Simulation summary

Task: estimate the HSE06 hybrid DFT result for TlY₂Cl₇ in #65.
Answer: magnetic moment per atom 0.00 Bohr magnetons per atom

Q: What does r²SCAN+rVV10 give for YPdBC in #129?
A: The magnetic moment per atom is 0.00 Bohr magnetons per atom.

Q: What does r2SCAN meta-GGA give for Ni₂CoTe₂ in #5?
A: The magnetic moment per atom is 0.00 Bohr magnetons per atom.

Task: estimate the r2SCAN meta-GGA result for barite-type europous sulfate (remark: the magnetic order is undecided).
Answer: magnetic moment per atom 1.17 Bohr magnetons per atom

Q: What does r2SCAN meta-GGA give for Ba₃GaS₄Cl in #140?
A: The magnetic moment per atom is 0.00 Bohr magnetons per atom.

Task: estimate the r²SCAN+U result for Cr₃F₇ in #2.
Answer: magnetic moment per atom 0.00 Bohr magnetons per atom

Q: What does r2SCAN meta-GGA give for KNi₂Te₂ in #139 (remark: the magnetic order is undecided)?
A: The magnetic moment per atom is 0.00 Bohr magnetons per atom.

Task: estimate the r²SCAN0 result for vaterite-type yttrium orthoborate in #15.
Answer: magnetic moment per atom 0.00 Bohr magnetons per atom

Task: estimate the r²SCAN+rVV10 result for Sr2RhH5 in Pmn21.
Answer: magnetic moment per atom 0.00 Bohr magnetons per atom

Task: estimate the rev-vdW-DF2 result for KAu in R-3m.
Answer: magnetic moment per atom 0.00 Bohr magnetons per atom

Q: What does r²SCAN+rVV10 give for LiCdAlP₂ in #115?
A: The magnetic moment per atom is 0.00 Bohr magnetons per atom.

Q: What does r2SCAN meta-GGA give for beryllium telluride in #62?
A: The magnetic moment per atom is 0.00 Bohr magnetons per atom.